DFT results

- FeHf3Rh2 (space group P4/mmm), +2.4% biaxial strain in the (001) plane: HSE06 density of states N(E) averaged over approximately EF ± 0.2 eV 0.378 states/eV per atom, degree of spin polarisation around EF 24.15 %, maximum local spin moment 2.063 Bohr magnetons
- Ba2Ni2Sn (space group C2/c): SevenNet-0 (machine-learned potential) G_VRH 16.34 GPa, Young's modulus (Voigt–Reuss–Hill average) 43.25 GPa, Voigt-Reuss-Hill Poisson ratio ν_VRH 0.324, aggregate compressional wave velocity VP 3.139 km/s, aggregate shear-wave velocity VS 1.603 km/s, θD from elastic constants 178.9 K
- ZnHg3Te4 (space group P-43m): r2SCAN ΔEf -0.28 eV/atom
- BiOF (space group R-3m): HSE06 calculated direct gap Eg,dir 4.406 eV [measured: BiOF (P4/nmm): band gap = 3.4 eV]